Computed values

We ran PBE0-D3(BJ) on the gas-phase reaction Ge(OMe)4 → GeH(OMe)3 + HCHO (remark: not checked against measurements) and found that its ΔrH(298 K) is 133.5 kJ mol⁻¹ and its ΔS(298 K, 1 bar) for the reaction is 167 J/(mol K).
When the gas-phase reaction AsH2(vinyl) → AsH + C2H4 is calculated with r2SCAN-D4//PBE0-D3(BJ) (remark: not checked against measurements), the ΔrH(298 K) is 127.9 kJ mol⁻¹.
We ran PW6B95-D3(BJ)//ωB97X-D3(BJ) on the gas-phase ligand exchange Ir(acac)(CO)2 + Al(CH3)2Cl → IrCl(CO)2 + Al(acac)(CH3)2 (acac: acetylacetonate) (remark: not checked against measurements) and found that its reaction enthalpy ΔHr (298 K) is -12.0 kJ mol⁻¹.
When the gas-phase reaction HfCl4 + Si(OH)2(OSiH3)2 → Hf(OSi(OH)(OSiH3)2)Cl3 + HCl (second reactant: a molecular model of a geminal silanol; surface modeled: silica) is calculated with PBE0-D3(BJ)//ωB97X-D3(BJ) (remark: not checked against measurements; the new group bends back onto the metal, which a surface may not allow), the reaction enthalpy ΔHr (298 K) is -11.7 kJ mol⁻¹.
When the gas-phase reaction (CH3)3CNH2 → CH3C(CH3)CH3 + NH2 is calculated with CCSD(T)//PBE0-D3(BJ) (remark: not checked against measurements), the heat of reaction, ΔH, at 298 K is 356.5 kJ mol⁻¹.
We ran PBE0-D3(BJ) on the gas-phase reaction Ni(iPr-dad)2 → Ni(CH3CH(CH3)NCHCHNCHCH3)(iPr-dad) + CH3 (iPr-dad: 1,4-diisopropyl-1,4-diazabutadiene) (remark: not checked against measurements; a ground state's spin is unsure) and found that its heat of reaction, ΔH, at 298 K is 214.8 kJ mol⁻¹ and its reaction entropy change, ΔSr, at 298 K and 1 bar is 171 J/(mol K).
We ran CCSD(T)//PBE0-D3(BJ) on the gas-phase reaction P(NEt2)3 + NH3 → P(NH2)(NEt2)2 + HNEt2 (remark: not checked against measurements) and found that its ΔrH(298 K) is 9.7 kJ mol⁻¹.
We ran r2SCAN+rVV10//PBE0-D3(BJ) on the gas-phase reaction Al(CH3CH(CH3)O)(CH3)2 → Al(CH3CH(CH3)O)(CH3) + CH3 (remark: not checked against measurements) and found that its heat of reaction, ΔH, at 298 K is 319.4 kJ mol⁻¹.
When the gas-phase reaction Ir(C5Me5)(chd) + NH3 → Ir(NH2)(chd) + C5Me5H (chd: 1,3-cyclohexadiene) is calculated with CCSD(T)//PBE0-D3(BJ) (remark: not checked against measurements), the ΔrH(298 K) is 206.2 kJ mol⁻¹.
We ran optB88-vdW//PBE0-D3(BJ) on the gas-phase reaction Al(acac)Cl2 → Al(acac)Cl + Cl (acac: acetylacetonate) (remark: not checked against measurements) and found that its heat of reaction, ΔH, at 298 K is 507.2 kJ mol⁻¹.
We ran PBE0-D3(BJ)//ωB97X-D3(BJ) on the gas-phase ligand exchange Cu(Me-amd) + AlCl3 → CuCl + Al(Me-amd)Cl2 (Me-amd: N,N'-dimethylacetamidinate) (remark: not checked against measurements) and found that its reaction enthalpy ΔHr (298 K) is -147.6 kJ mol⁻¹.
When the gas-phase reaction SiH3(NMe2) + NH3 → SiH3(NH2) + HNMe2 is calculated with r2SCAN-D4//PBE0-D3(BJ) (remark: not checked against measurements), the ΔrH(298 K) is 3.4 kJ mol⁻¹.
We ran r2SCAN-D4//ωB97X-D3(BJ) on the addition WOF4(g) + BH3(g) → WH(BH2O)F4(g) (remark: not checked against measurements) and found that its reaction enthalpy ΔHr (298 K) is -28.0 kJ mol⁻¹.
When the gas-phase reaction HfCl3(NEtMe) → HfHCl3 + MeN=CHMe is calculated with PBE0-D3(BJ) (remark: not checked against measurements), the ΔrH(298 K) is 219.0 kJ mol⁻¹ and the ΔS(298 K, 1 bar) for the reaction is 165 J/(mol K).
We ran PBE0-D3(BJ) on the gas-phase reaction CH3N(CH3)CHO → CH3N(CH3)CO + H (remark: not checked against measurements) and found that its heat of reaction, ΔH, at 298 K is 381.5 kJ mol⁻¹ and its reaction entropy change, ΔSr, at 298 K and 1 bar is 120 J/(mol K).
When the gas-phase reaction SeF2 + H2O → SeF(OH) + HF is calculated with r2SCAN-D4//PBE0-D3(BJ) (remark: not checked against measurements), the ΔrH(298 K) is -17.2 kJ mol⁻¹.